Simulation summary

[PBEsol+DMFT at 600 K with a fixed double counting] Fe2Mo3N6 (P-31m, #162), double counting: fixed, kelvin: 600: percentage of magnetic-ion-derived states at the poorer edge of the DMFT gap E_g, reported as 0 if E_g is zero or set by a wide band = 0.0 %
[PBEsol+DMFT at 600 K] BeCoCl4 (I-4), double counting: following, kelvin: 600: percentage of magnetic-ion-derived states at the poorer edge of the DMFT gap E_g, reported as 0 if E_g is zero or set by a wide band = 71 %, mean long-time local moment on cobalt in dynamical mean-field theory = 2.9 Bohr magnetons